First-principles data

F2NbS2 (space group P-1, #2), at p = 1 GPa by rVV10 => computed smallest direct gap 1.527 eV
AgCl4Li3 (space group R3m, #160), +2% isotropic strain within the (0001) plane by LAK => computed smallest direct gap 3.239 eV
BaMg2As2 (space group P-3m1), on the lattice of BaMg2P2 by DD-RSH-CAM => computed smallest direct gap 2.363 eV
CGaOY (space group P6_3mc, #186) by HSE06 => computed smallest direct gap 3.523 eV, hole mass (harmonic mean over directions) 0.459 m_e, shear modulus (Hill average) 101.0 GPa, Young's modulus (Hill average) 250.2 GPa, elastic constant C11 308.4 GPa, elastic constant C12 81.98 GPa
Mg2N2Sr (space group P-3m1, #164) by MN12-SX => computed smallest direct gap 3.081 eV
AuCaSbSr (space group F-43m, #216) by HSE06 => computed smallest direct gap 0.702 eV
Cs2FNbO3 (space group I4mm, #107), fixed Rb2NbO3F cell by r2SCAN => computed smallest direct gap 2.946 eV
Ag2S3Si (space group Cc, #9), uniaxial [010] strain of -3% by HISS => computed smallest direct gap 3.114 eV, energy relative to the unstrained cell 3.672 meV/atom, uniaxial stress, positive in tension -1.781 GPa